First-principles data

Compound; System; Method; Remark; Result
a-InGaZnO4 (low density, 5.24 g/cc); "Ga atom (bonded to 5 O; 3.86 Å from the defect) at an O vacancy (charge 0; the missing O was bonded to 1 Ga and 2 Zn; nearest metals Zn at 1.4 Å, Zn at 1.6 Å, Ga at 1.6 Å, Zn at 3.5 Å and Ga at 3.6 Å)"; HSE06 on r2SCAN geometries; "such values missed their lab check; a learned potential made the glass; the sign means little, as η is near 1"; quadrupole coupling C_Q of ⁷¹Ga -8.7 MHz
amorphous oxide with a metal composition of In:Ga:Zn = 1:1:4; "Ga atom (bonded to 4 O; 2.41 Å from the defect) at interstitial H (charge +1; as a hydroxyl; nearest metals Zn at 2.3 Å, Ga at 2.4 Å, Ga at 2.7 Å, Zn at 2.8 Å and Zn at 3.2 Å)"; r2SCAN; "such values missed their lab check; a learned potential made the glass; includes a lasting rearrangement of the glass"; "quadrupole coupling C_Q of ⁷¹Ga 10.5 MHz; field-gradient asymmetry η 0.52"
amorphous oxide with a metal composition of In:Ga:Zn = 2:3:1; "Ga atom (bonded to 4 O; 3.21 Å from the defect) at interstitial H (charge -1; as a hydroxyl; nearest metals Ga at 2.5 Å, Ga at 2.7 Å, In at 2.8 Å, In at 3.0 Å and Ga at 3.2 Å)"; HSE06 on r2SCAN geometries; "such values missed their lab check; a learned potential made the glass; it may ionize in a larger cell; metals trap two of the electrons, and in HSE06 such forms are almost never as stable as charge +1; the sign means little, as η is near 1"; quadrupole coupling C_Q of ⁷¹Ga -17.7 MHz
amorphous oxide with a metal composition of In:Ga:Zn = 2:1:3; Ga atom (bonded to 4 O at 1.82 to 1.88 Å), non-defective cell, melt-quench realization 1; r2SCAN with semicore states; "such values missed their lab check; a learned potential made the glass"; quadrupole coupling C_Q of ⁷¹Ga 16.4 MHz
amorphous oxide with a metal composition of In:Ga:Zn = 2:1:1; "Ga atom (with a share of the trapped electrons; neighbours O at 1.83, 1.87 and 1.89 Å; nearest metal In at 2.62 Å; 4.23 Å from the defect) at interstitial H (charge -1; as a hydroxyl; nearest metals In at 2.8 Å, In at 2.8 Å, In at 2.9 Å, In at 3.0 Å and In at 3.1 Å)"; LAK on r2SCAN geometries; "such values missed their lab check; a learned potential made the glass; it may ionize in a larger cell; metals trap two of the electrons, and in HSE06 such forms are almost never as stable as charge +1; includes a lasting rearrangement of the glass"; "quadrupole coupling C_Q of ⁷¹Ga 15.0 MHz; field-gradient asymmetry η 0.42"
amorphous oxide with a metal composition of In:Ga:Zn = 2:2:1; Ga atom (bonded to 4 O at 1.82 to 1.88 Å) (the higher in coupling of 2 such), non-defective cell, melt-quench realization 8; LAK on r2SCAN geometries; "such values missed their lab check; a learned potential made the glass"; quadrupole coupling C_Q of ⁷¹Ga 18.4 MHz
amorphous oxide with a metal composition of In:Ga:Zn = 1:2:1; Ga atom (bonded to 5 O at 1.85 to 2.08 Å), non-defective cell, melt-quench realization 1; r2SCAN; "such values missed their lab check; a learned potential made the glass"; "quadrupole coupling C_Q of ⁷¹Ga -22.5 MHz; field-gradient asymmetry η 0.51"
amorphous oxide with a metal composition of In:Ga:Zn = 3:1:2; "Ga atom (neighbours O at 1.82, 1.85 and 1.88 Å; H at 1.59 Å; nearest metal Ga at 2.93 Å; 1.59 Å from the defect) at an O vacancy holding one H (charge +1; as H on metal; the missing O was bonded to 1 In, 1 Ga and 2 Zn; nearest metals Ga at 1.7 Å, In at 2.2 Å, Zn at 2.9 Å, Zn at 3.0 Å and Zn at 3.0 Å)"; LAK on r2SCAN geometries; "such values missed their lab check; a learned potential made the glass; includes a lasting rearrangement of the glass"; "quadrupole coupling C_Q of ⁷¹Ga 14.0 MHz; field-gradient asymmetry η 0.39"
Ga2O3 in the amorphous phase; "Ga atom (bonded to 4 O; 3.55 Å from the defect) at interstitial H (charge -1; as a hydroxyl; nearest metals Ga at 2.5 Å, Ga at 2.5 Å, Ga at 2.6 Å, Ga at 2.7 Å and Ga at 2.7 Å)"; HSE06 on r2SCAN geometries; "such values missed their lab check; a learned potential made the glass; metals trap two of the electrons, and in HSE06 such forms are almost never as stable as charge +1; includes a lasting rearrangement of the glass"; quadrupole coupling C_Q of ⁷¹Ga 11.9 MHz
amorphous GaZnO_x (Ga/Zn = 5/1); Ga atom (bonded to 4 O at 1.79 to 1.88 Å), non-defective cell, melt-quench realization 1; HSE06 on r2SCAN geometries; "such values missed their lab check; a learned potential made the glass; the sign means little, as η is near 1"; quadrupole coupling C_Q of ⁷¹Ga -16.4 MHz
amorphous oxide with a metal composition of In:Ga:Zn = 1:3:2; "Ga atom (with a share of the trapped electrons; neighbours O at 1.84, 1.88 and 1.92 Å; nearest metal In at 2.65 Å; 4.57 Å from the defect) at interstitial H (charge -1; as a hydroxyl; nearest metals Ga at 2.4 Å, Zn at 2.5 Å, Zn at 2.5 Å, Zn at 2.7 Å and Ga at 2.7 Å)"; LAK on r2SCAN geometries; "such values missed their lab check; a learned potential made the glass; metals trap two of the electrons, and in HSE06 such forms are almost never as stable as charge +1; includes a lasting rearrangement of the glass; the sign means little, as η is near 1"; "quadrupole coupling C_Q of ⁷¹Ga 12.6 MHz; field-gradient asymmetry η 0.95"
amorphous GaZnO_x (Ga/Zn = 1/2); "Ga atom (bonded to 4 O; 2.95 Å from the defect) at an O vacancy (charge 0; the missing O was bonded to 4 Zn; nearest metals Zn at 1.5 Å, Zn at 1.5 Å, Zn at 1.8 Å, Ga at 2.9 Å and Zn at 3.0 Å)"; r2SCAN; "such values missed their lab check; a learned potential made the glass"; "quadrupole coupling C_Q of ⁷¹Ga -10.7 MHz; field-gradient asymmetry η 0.67"
amorphous InGaO_x (In/Ga = 1/5); "Ga atom (bonded to 5 O; 3.69 Å from the defect) at an O vacancy holding one H (charge +1; as H on metal; the missing O was bonded to 1 In and 3 Ga; nearest metals Ga at 2.0 Å, In at 2.3 Å, Ga at 2.4 Å, Ga at 2.9 Å and In at 3.6 Å)"; HSE06 on r2SCAN geometries; "such values missed their lab check; a learned potential made the glass"; quadrupole coupling C_Q of ⁷¹Ga -20.4 MHz
amorphous oxide with a metal composition of In:Ga:Zn = 1:4:1; Ga atom (bonded to 5 O at 1.84 to 2.00 Å), non-defective cell, melt-quench realization 2; LAK on r2SCAN geometries; "such values missed their lab check; a learned potential made the glass"; quadrupole coupling C_Q of ⁷¹Ga 15.0 MHz
amorphous InGaO_x (In/Ga = 1/2); "Ga atom (bonded to 4 O; 3.01 Å from the defect) at an O vacancy holding one H (charge +1; as H on metal; the missing O was bonded to 2 In and 1 Ga; nearest metals Ga at 1.9 Å, In at 2.2 Å, In at 2.4 Å, Ga at 3.0 Å and Ga at 3.4 Å)"; HSE06 on r2SCAN geometries; "such values missed their lab check; a learned potential made the glass"; quadrupole coupling C_Q of ⁷¹Ga -12.4 MHz
amorphous In-Ga-Zn oxide (In:Ga:Zn = 2:1:2); Ga atom (bonded to 4 O at 1.81 to 1.86 Å), defect-free, quenched sample 3; HSE06 on r2SCAN geometries; "such values missed their lab check; a learned potential made the glass"; quadrupole coupling C_Q of ⁷¹Ga -13.0 MHz